Li2Ti3O7 (space group P21/m); r2SCAN; highest polar longitudinal frequency 968 cm-1